Mo5Si (Cmmm) by DFT (r2SCAN) => heat of formation -0.05 eV/atom
MnSnN2 (I-42d) by DFT (PBEsol) (remark: not the ground state) => lowest zone-center optical phonon frequency (negative if imaginary) 132.8 1/cm
rhombohedral Ga8PAs6Sb (#160) by DFT (PBEsol) => calculated E_gap 0.00 eV
Co4Al3Si (Im-3m) by DFT (r2SCAN) => average volume per atom 11.0 Å^3/atom
hexagonal AgRhO2 (#194) by r2SCAN+rVV10 => calculated minimum vertical band gap 1.070 eV
trigonal SnSi3 (#156) by DFT (r2SCAN) => lattice parameter along the a axis 4.025 Å, c 6.687 Å, ρ 3.592 g/cm³, mean NN distance 2.421 Å, shortest bond length from Sn to its first coordination sphere 2.527 Å, distance from tin to the furthest atom in its first coordination sphere 2.606 Å
hexagonal Zr3Ir2AgAl3 (#189) by DFT (r2SCAN) => average volume per atom 17.7 Å^3/atom
rhombohedral CdHgS2 (#160) by hybrid DFT (HSE06) => calculated minimum vertical band gap 1.011 eV
orthorhombic tantalum(V) oxide (#65) by DFT (PBEsol) => lowest zone-center optical phonon frequency (negative if imaginary) 10.25 1/cm
cubic Sn2C (#225) by DFT-LDA (remark: without LO-TO splitting) => top zone-centre optical mode 114 1/cm
Cs4SnPb3Sb4 (P3m1) by PET-MAD-S 1.6 (machine-learned potential) => Debye temperature from elastic wave velocities 132.0 K
Ga4InSb5 (Imm2) by DFT (r2SCAN) => lowest zone-center optical phonon frequency (negative if imaginary) 41.99 1/cm
Ti2Nb2Ru (R-3m) by hybrid DFT (HSE06) => heat of formation -0.25 eV/atom
hexagonal cesium magnesium iodide (#194) by hybrid DFT (HSE06) => average volume per atom 42.7 Å^3/atom
cubic Zr2CrAu (#225), constrained to the Zr2MoAu lattice by SCAN => net spin moment 0.57 Bohr magnetons per atom
cubic RbLi2Sb (#225) by DFT (PBEsol) => orientationally averaged effective hole mass (harmonic average) 0.215 m_0, arithmetic mean of the Voigt and Reuss shear moduli 8.46 GPa, Young's modulus E in the Hill approximation 22.81 GPa, elastic stiffness coefficient c11 60.19 GPa, elastic stiffness coefficient c12 7.61 GPa
orthorhombic RbZnAuS2 (#67) by WC => calculated minimum vertical band gap 1.746 eV
trigonal NbPt2S3Se3 (#156) by r2SCAN+D3(BJ) => lowest zone-center optical phonon frequency (negative if imaginary) 24.73 1/cm
cubic TiZrZn2 (#225), constrained to the HfZrZn2 lattice by DFT (r2SCAN) (remark: doubtful) => mean carrier speed at the Fermi energy 2.473 10⁵ m/s
tetragonal Cu2TlAlTe4 (#121) by hybrid DFT (HSE06) => calculated minimum vertical band gap 0.440 eV
rhombohedral Ga3Al2As4Sb (#160) by TM (remark: doubtful: the cell isn't fully relaxed) => average volume per atom 23.7 Å^3/atom
CsCl-type TlY by PET-OMAD-S (machine-learned potential) => elastic stiffness coefficient c11 55.06 GPa, elastic stiffness coefficient c12 58.41 GPa, elastic stiffness coefficient c44 38.15 GPa
CuAl2-type Ta2Ni (#140) by hybrid DFT (HSE06) => calculated E_gap 0.00 eV; vs experimental value: band gap 0 eV (C16, a metal, no gap)
orthorhombic Zr4Mo4Al3Ga (#38) by DFT (r2SCAN) => lowest zone-center optical phonon frequency (negative if imaginary) 38.75 1/cm